{"formula": "amorphous ternary oxide containing gallium and zinc in a mole ratio of 5 to 1", "case": "Ga atom (bonded to 5 O; to 6 O without the defect; 3.43 Å from the defect) at interstitial H (charge +1; as a hydroxyl; nearest metals Ga at 2.3 Å, Ga at 2.4 Å, Ga at 2.7 Å, Ga at 2.9 Å and Ga at 3.0 Å)", "xc": "LAK on r2SCAN geometries", "remark": "such values missed their lab check; a learned potential made the glass", "⁷¹Ga C_Q [MHz]": 17.4}
{"formula": "amorphous ternary oxide containing indium and gallium in a mole ratio of 1 to 2", "case": "Ga atom (bonded to 4 O; 2.90 Å from the defect) at an O vacancy holding one H (charge +1; as H on metal; the missing O was bonded to 1 In and 2 Ga; nearest metals Ga at 1.9 Å, In at 2.2 Å, Ga at 2.3 Å, Ga at 3.1 Å and Ga at 3.7 Å)", "xc": "LAK on r2SCAN geometries", "remark": "such values missed their lab check; a learned potential made the glass", "⁷¹Ga C_Q [MHz]": -6.6}
{"formula": "amorphous In-Ga oxide (In:Ga = 1:5)", "case": "Ga atom (bonded to 5 O; 3.87 Å from the defect) at interstitial H (charge +1; as a hydroxyl; nearest metals Ga at 2.4 Å, Ga at 2.5 Å, Ga at 2.9 Å, In at 3.0 Å and Ga at 3.1 Å)", "xc": "r2SCAN meta-GGA", "remark": "such values missed their lab check; a learned potential made the glass; includes a lasting rearrangement of the glass", "⁷¹Ga C_Q [MHz]": 10.0, "EFG asymmetry parameter η": 0.85}
{"formula": "amorphous ternary oxide containing gallium and zinc in a mole ratio of 2 to 1", "case": "Ga atom (with a share of the trapped electrons; neighbours O at 1.91, 1.92 and 1.94 Å; nearest metal Ga at 2.67 Å; 1.65 Å from the defect) at an O vacancy (charge 0; the missing O was bonded to 2 Ga and 1 Zn; nearest metals Ga at 1.4 Å, Ga at 1.7 Å, Zn at 2.1 Å, Ga at 3.5 Å and Ga at 3.8 Å)", "xc": "r2SCAN meta-GGA", "remark": "such values missed their lab check; a learned potential made the glass", "⁷¹Ga C_Q [MHz]": -16.8, "EFG asymmetry parameter η": 0.62}
{"formula": "amorphous Ga2O3", "case": "Ga atom (bonded to 4 O; 3.39 Å from the defect) (the lower in coupling of 2 such) at interstitial H (charge -1; as a hydroxyl; nearest metals Ga at 2.4 Å, Ga at 2.6 Å, Ga at 3.0 Å, Ga at 3.4 Å and Ga at 3.4 Å)", "xc": "r2SCAN meta-GGA", "remark": "such values missed their lab check; a learned potential made the glass; metals trap two of the electrons; includes a lasting rearrangement of the glass", "⁷¹Ga C_Q [MHz]": -20.2, "EFG asymmetry parameter η": 0.87}
{"formula": "amorphous In-Ga oxide (In:Ga = 2:1)", "case": "Ga atom (bonded to 4 O at 1.83 to 1.89 Å) (the higher in coupling of 2 such), defect-free, quenched sample 3", "xc": "r2SCAN meta-GGA", "remark": "such values missed their lab check; a learned potential made the glass", "⁷¹Ga C_Q [MHz]": 16.0, "EFG asymmetry parameter η": 0.33}
{"formula": "amorphous ternary oxide containing gallium and zinc in a mole ratio of 1 to 2", "case": "Ga atom (bonded to 4 O; 3.92 Å from the defect) at an O vacancy with one H 2.6 Å away (charge -1; as H on metal; the missing O was bonded to 4 Zn; the metals nearest to the vacant site are Zn at 1.5 Å, Zn at 1.6 Å, Zn at 1.8 Å, Zn at 2.1 Å and Zn at 3.5 Å)", "xc": "r2SCAN meta-GGA", "remark": "such values missed their lab check; a learned potential made the glass; metals trap two of the electrons, and in HSE06 such forms are almost never as stable as charge +1; the sign means little, as η is near 1", "⁷¹Ga C_Q [MHz]": 13.0, "EFG asymmetry parameter η": 0.91}
{"formula": "amorphous In-Ga-Zn oxide (In:Ga:Zn = 1:2:1)", "case": "Ga atom (neighbours O at 1.87, 1.88 and 1.89 Å; H at 1.55 Å; nearest metal Zn at 2.80 Å; 1.55 Å from the defect) at an O vacancy holding one H (charge +1; as H on metal; the missing O was bonded to 1 In and 2 Ga; nearest metals Ga at 1.6 Å, Ga at 2.8 Å, In at 2.8 Å, In at 2.9 Å and Zn at 3.2 Å)", "xc": "r2SCAN meta-GGA", "remark": "such values missed their lab check; a learned potential made the glass", "⁷¹Ga C_Q [MHz]": -28.4, "EFG asymmetry parameter η": 0.51}
{"formula": "amorphous In-Ga-Zn oxide (In:Ga:Zn = 1:3:2)", "case": "Ga atom (bonded to 4 O; 3.47 Å from the defect) at interstitial H (charge +1; as a hydroxyl; nearest metals Zn at 2.5 Å, Zn at 2.5 Å, In at 2.6 Å, In at 2.7 Å and In at 2.8 Å)", "xc": "r2SCAN meta-GGA", "remark": "such values missed their lab check; a learned potential made the glass", "⁷¹Ga C_Q [MHz]": 11.1, "EFG asymmetry parameter η": 0.42}
{"formula": "amorphous In-Ga-Zn-O (In:Ga:Zn = 1:4:1)", "case": "Ga atom (bonded to 5 O at 1.86 to 2.02 Å), defect-free, quenched sample 7", "xc": "r2SCAN meta-GGA", "remark": "such values missed their lab check; a learned potential made the glass", "⁷¹Ga C_Q [MHz]": 11.1, "EFG asymmetry parameter η": 0.56}
{"formula": "amorphous In-Ga-Zn oxide (In:Ga:Zn = 2:3:1)", "case": "Ga atom (bonded to 5 O; 3.95 Å from the defect) at interstitial H (charge -1; as a hydroxyl; nearest metals Ga at 2.3 Å, Zn at 2.5 Å, In at 2.6 Å, Ga at 3.1 Å and In at 3.1 Å)", "xc": "LAK on r2SCAN geometries", "remark": "such values missed their lab check; a learned potential made the glass; metals trap two of the electrons, and in HSE06 such forms are almost never as stable as charge +1; includes a lasting rearrangement of the glass", "⁷¹Ga C_Q [MHz]": 12.9}
{"formula": "amorphous ternary oxide containing gallium and zinc in a mole ratio of 1 to 1", "case": "Ga atom (bonded to 4 O at 1.80 to 1.87 Å) (the lower in coupling of 2 such), defect-free, quenched sample 7", "xc": "HSE06 on r2SCAN geometries", "remark": "such values missed their lab check; a learned potential made the glass", "⁷¹Ga C_Q [MHz]": -24.8}
{"formula": "amorphous In-Ga-Zn-O (In:Ga:Zn = 3:1:2)", "case": "Ga atom (bonded to 4 O; 2.92 Å from the defect) at an O vacancy holding two H (charge 0; as two H on metals; the missing O was bonded to 2 In, 1 Ga and 1 Zn; nearest metals In at 2.0 Å, In at 2.2 Å, Ga at 2.3 Å, Zn at 2.8 Å and Ga at 3.3 Å)", "xc": "HSE06 on r2SCAN geometries", "remark": "such values missed their lab check; a learned potential made the glass; includes a lasting rearrangement of the glass", "⁷¹Ga C_Q [MHz]": -19.7}
{"formula": "amorphous ternary oxide containing indium and gallium in a mole ratio of 1 to 1", "case": "Ga atom (bonded to 5 O at 1.88 to 2.07 Å), defect-free, quenched sample 8", "xc": "r2SCAN meta-GGA", "remark": "such values missed their lab check; a learned potential made the glass", "⁷¹Ga C_Q [MHz]": -21.3, "EFG asymmetry parameter η": 0.57}